{"compound": "monoclinic ZrO2", "space_group": "P21/c", "system": "Ti on Zr's site next to Y on Zr's site, charge 0, spin 1/2, about C1 symmetry, nucleus: O with 3 Zr at 2.18 to 2.22 Å and 1 O at 2.33 Å, with the most spin", "method": "PBEsol on HSE06 geometries", "remark": "a lower, rearranged state exists", "a_iso(¹⁷O) [MHz]": -28.7, "¹⁷O anisotropic hfi parameter (A∥ − a)/2 [MHz]": -83.2, "¹⁷O quadrupole coupling constant [MHz]": -7.91, "Voronoi spin population of the atom [electrons]": 0.540}
{"compound": "corundum (aluminum(III) oxide)", "system": "Mg on the Al site paired with N on the O site, charge -1, spin 1/2, about C1 symmetry, nucleus: O with 4 Al at 1.85 to 1.98 Å, 2.63 Å from the atom with the most spin", "method": "r2SCAN on HSE06 geometries", "remark": "in a test radical the isotropic part was over 25% off the all-electron value", "a_iso(¹⁷O) [MHz]": -11.2, "¹⁷O anisotropic hfi parameter (A∥ − a)/2 [MHz]": -6.34}
{"compound": "monoclinic HfO2", "space_group": "P21/c", "system": "La on Hf's site, charge +2, spin 3/2, about C1 symmetry, nucleus: O with 3 Hf at 2.09 to 2.24 Å and 1 O at 2.31 Å, 8.01 Å from the atom with the most spin", "method": "HSE06", "remark": "a lower, rearranged state exists", "a_iso(¹⁷O) [MHz]": -18.0, "¹⁷O anisotropic hfi parameter (A∥ − a)/2 [MHz]": -22.0, "¹⁷O quadrupole coupling constant [MHz]": -6.73, "quadrupolar asymmetry parameter ηQ": 0.25, "Voronoi spin population of the atom [electrons]": 0.413, "atomic s spin population ρs (PAW sphere) [electrons]": 0.010}